When SrLa2Y (R-3m) is calculated with DFT-r2SCAN, the maximum ρλ over the transport axes is 29.4 ×10⁻¹⁶ Ω m².

We ran r2SCAN+SOC on BaFeCoAs2 (I-4m2) and found that its orbital contribution to the Fe magnetic moment with spins oriented along the c axis is 0.061 μ_B.

When Fe2Co2Al (R-3m) is calculated with r2SCAN+SOC, the magnetic anisotropy ΔE is 0.068 meV per magnetic atom.

When SrZn (Cmcm) is calculated with DFT-r2SCAN, the formation energy is -0.20 eV/atom.

When IrIn5 (I4/mcm) is calculated with DFT-r2SCAN, the iridium electric field gradient (Vzz) is -1.77 ×10²¹ V/m², the iridium electric field gradient (EFG) asymmetry parameter is 0.00, the Ir quadrupolar coupling magnitude is 34.9 MHz and the frequency of the uppermost Ir NQR line is 17.5 MHz.

When MnCu4 (I4/m) is calculated with r2SCAN+SOC, the orbital contribution to the Mn magnetic moment with spins oriented along the c axis is 0.010 μ_B and the orbital moment μL of Mn for spins parallel to the a axis is 0.012 μ_B.

When Y2NiP (P21/m) is calculated with DFT-r2SCAN, the formation energy is -1.03 eV/atom.

We ran r2SCAN+SOC on Hf2FeZn (P4/mmm) and found that its orbital contribution to the Hf magnetic moment with spins oriented along the c axis is -0.031 μ_B, its orbital contribution to the Zn magnetic moment with spins oriented along the c axis is -0.003 μ_B, its m_orb(Hf) for M ∥ [110] is -0.033 μ_B and its m_orb(Fe) for M ∥ [110] is 0.034 μ_B.

When CaHgGa2Cl8 (R-3) is calculated with r2SCAN+rVV10, the mercury electric field gradient (Vzz) is 1.65 ×10²¹ V/m², the mercury electric field gradient (EFG) asymmetry parameter is 0.00, the Hg quadrupolar coupling magnitude is 15.4 MHz and the frequency of the uppermost Hg NQR line is 7.70 MHz.

We ran evGW0 on YVO4 (I41/amd) (on the r2SCAN structure) and found that its calculated direct gap Eg^dir is 5.46 eV. In experiments on it, the optical gap is 4.0 eV (approximate absorption edge).

When ordered Mg0.5Hg0.5S (Pna21) is calculated with DFT-r2SCAN, the Hg quadrupolar coupling magnitude is 9.67 MHz and the frequency of the uppermost Hg NQR line is 5.49 MHz.

We ran DFT-r2SCAN on 193Ir Mössbauer spectroscopy of Nb2Fe3Ir (R-3m) and found that its Ir Mössbauer ΔEQ is -0.94 mm/s, its iridium electric field gradient (Vzz) is -6.12 ×10²¹ V/m² and its iridium electric field gradient (EFG) asymmetry parameter is 0.00.